In₄Ga₄Se₆TeS [Amm2]; GGA-PBEsol (remark: doubtful: the cell and its end members may not have kept one structure); ΔH_mix relative to In₂Ga₂Se₃Te (Fmm2) and In₂Ga₂Se₃S (Fmm2) 1.141 meV atom⁻¹